Calculated properties

According to r²SCAN, dizirconium silicide [Pnma, no. 62] has a density of 5.87 g/cm3, a decomposition energy (negative if stable) of 122 meV per atom, a cohesive energy of the solid of 6.05 eV/atom and a N(E_F) of 0.73 per eV per atom. As measured, Zr2Si (C16, I4/mcm) has a density of 6 g/cm³.
At the r²SCAN+rVV10 level, K3BAs2 [C2/c, no. 15] shows a net magnetic moment μ of 0.00 μ_B/atom.
At the r²SCAN level, Cs2NaTlH6 [Fm-3m] shows an E_f of -0.05 eV/atom.
According to r²SCAN, La3Au4 [R-3] has an E_f of -0.90 eV/atom.